DFT results

| formula | system | theory | length of the new C-C bond in the product [Å] | newly formed Cl–Si bond distance in the final state [Å] |
|---|---|---|---|---|
| otherwise H-passivated 4H-SiC (11-20) surface | reaction CH3Cl(g) → CH3* + Cl* (dissociative adsorption; CH3 goes to the C atom and Cl to the Si atom) at two bonded surface atoms (bare Si and bare C), A_cell = 1.07 nm² | r2SCAN+rVV10 | 1.57 | 2.11 |